DFT results

With DFT (LDA), we obtain for a two-dimensional (2D) nanosheet of SnZrSe2S2 [P2/m] (1 layer) a density of electronic states g(E) within roughly 0.2 eV on either side of the Fermi level of 0.195 states/eV per atom.
With DFT-PBEsol, we obtain for the (11-20) surface of Al2PAs [R3m] (6.0 Å film) a valence band maximum below the vacuum level of 5.46 eV.
With LDA+U, we obtain for WMoHf2O10 [Cm] (remark: doubtful: the average over energy may be far from the value at the Fermi level itself, and can even change the other way) a density of electronic states g(E) within roughly 0.4 eV on either side of the Fermi level of 0.026 states/eV per atom.
With DFT-PBE, we obtain for a F_{O} center in CuLi2O2 [Immm] (25% F) a calculated electronic gap between occupied and empty levels of 0.095 eV.
With DFT-r2SCAN, we obtain for MoWGe2Si2 (110) [C2/m] (9.0 Å film) a workfunction of 5.00 eV.
Calculations on bcc In (001) (5.7 Å film) with DFT-PBE yield a density of electronic states g(E) within roughly 0.2 eV on either side of the Fermi level of 0.603 states/eV per atom.
Calculations on Al4CuNi [P3m1] with DFT-r2SCAN yield a density of electronic states g(E) within roughly 0.4 eV on either side of the Fermi level of 0.349 states/eV per atom.
Calculations on ZnSiN2 [P2_1/c] with DFT-r2SCAN yield a highest zone-center phonon frequency of the computed cell of 927.6 1/cm.
With BLYP, we obtain for L10 PdFe (110) (3.8 Å film) a workfunction of 4.11 eV.
Calculations on ScLiTe4 (001) [P2_1/c] (10.4 Å film) with DFT-PBEsol yield a valence band maximum below the vacuum level of 4.96 eV.
With DFT (LDA), we obtain for the (110) surface of BNbO4 [I41/amd] (8.7 Å film) a valence band maximum below the vacuum level of 8.17 eV.
Calculations on In2GaSb3 [P3m1] with DFT-PBEsol yield a lowest q = 0 optical phonon frequency ν_opt (minus sign if imaginary) of 30.48 1/cm.
Calculations on a N_{O} center (site 2 of 3) in ordered Ge0.25Si0.75O2 [C2/m] (4.17% N) with DFT-PBEsol yield a calculated width of the largest electronic gap close to EF of 2.776 eV and a calculated electronic gap between occupied and empty levels of 0.868 eV.
Calculations on SnInAu2 (100) [Pmn2_1] (4.0 Å film) with DFT-PBEsol yield a mean NN distance of 2.779 angstrom, a film thickness (nucleus to nucleus) of 3.197 angstrom and a minimum atomic pair distance r_min of 2.777 angstrom.
With DFT-PBEsol, we obtain for ordered Hf0.2Zr0.8Se2 [R-3m] a formation energy per atom of -1.09 eV/atom.
With rVV10, we obtain for a sheet of SnGeSb4Te8 [Cm] (1 layer) (remark: doubtful) a valence band maximum below the vacuum level of 4.71 eV.
With DFT-PBEsol, we obtain for SnCdBa4As4 [Cm] a mean separation ⟨d⟩ between tin and its 4 closest neighbors of 2.954 angstrom.
Calculations on a sheet of In2TeSe [R3m] (1 layer) with r²SCAN+D3(BJ) (remark: doubtful) yield a valence band maximum below the vacuum level of 5.91 eV.
With PBEsol+D3, we obtain for ordered In0.5Ga0.5S [R3m] a CBM effective mass of 0.15 mₑ.
With PBE+D3(BJ), we obtain for SnSSe [P2_1/m] (under +1.6% of biaxial strain in the (100) plane ({0001} on the underlying hexagonal axes)) a unit cell dimension a of 5.821 angstrom, a cell parameter along the b axis of 3.818 angstrom and a unit cell dimension c of 6.596 angstrom.
With PBEsol+D3(BJ), we obtain for a (100)-oriented film of SiO2 (about 8 Å thick) an electron affinity χ of 4.08 eV.
Calculations on ZrHfSiGe (100) [Pmn2_1] (7.6 Å film) with DFT-PBE yield a workfunction of 3.53 eV.
With PBE+D3(BJ), we obtain for an As_{Te} center in a sheet of GaTlSeTe (25% As) a density of electronic states g(E) within roughly 0.4 eV on either side of the Fermi level of 0.147 states/eV per atom.
Calculations on the (110) surface of half-Heusler ScPdSb [F-43m] (8.9 Å film) with DFT-PBEsol yield a valence band maximum below the vacuum level of 3.88 eV.
With DFT-PBEsol, we obtain for Heusler SnMnNi2 (110) [Fm-3m] (4.2 Å film) a γ_surf of 1.50 J/m².
With DFT-PBEsol, we obtain for WVZrC2 (11-20) [R3m] (4.6 Å film) a workfunction of 3.52 eV.
With DFT-r2SCAN, we obtain for S substituting for As (next to 6 Ir and 3 Sc) in ScIrAs [P-62m] (11.1% S) a unit cell dimension a of 6.510 angstrom, a unit cell dimension c of 4.053 angstrom, an average of the 9 shortest interatomic distances from the doping site of 2.638 angstrom and a ΔV_atom/V_atom of 0.447 %.
Calculations on ordered Ga0.5Al0.5N (11-20) [P3m1] (6.3 Å film) with PET-OMAD-S (machine-learned potential) yield a γ_surf of 2.05 J/m².
With optB88-vdW, we obtain for a Li_{Mg} center in antiperovskite MgCNi3 (25% Li) (remark: doubtful) a density of electronic states g(E) within roughly 0.4 eV on either side of the Fermi level of 0.662 states/eV per atom.
Calculations on FeTeS (001) [P2_1/c] (8.9 Å film) with DFT-PBE (remark: doubtful) yield a mean NN distance of 2.293 angstrom, a film thickness (nucleus to nucleus) of 8.128 angstrom and a minimum atomic pair distance r_min of 2.124 angstrom.
With SCAN, we obtain for HgB2CSi [Pmn21] a density of electronic states g(E) within roughly 0.4 eV on either side of the Fermi level of 0.104 states/eV per atom.
Calculations on Sb2S3 [R-3m] with r²SCAN+D4 yield a calculated minimum direct band gap of 0.588 eV. In the lab, Sb2S3 (Pnma) shows a smallest direct gap of 1.72 eV (single crystal, optical absorption).